Ni2BeSi2 (space group P-3m1)
functional: PBEsol
D_calc: 5.42 g/cm³
decomposition energy (negative if stable): -18 meV atom⁻¹
density of states at the Fermi level: 0.22 per eV per atom

IrSiS (space group P21/c)
functional: r²SCAN+rVV10
D_calc: 8.95 g/cm³
decomposition energy (negative if stable): 73 meV atom⁻¹
cohesive energy per atom: 5.81 eV per atom

CuSiPS (space group P3m1)
functional: r²SCAN+rVV10
D_calc: 3.66 g/cm³
cohesive energy per atom: 4.30 eV per atom

Ti4Ag9C3 (space group R-3m)
functional: r2SCAN
D_calc: 8.30 g/cm³
decomposition energy (negative if stable): 33 meV atom⁻¹
density of states at the Fermi level: 0.31 per eV per atom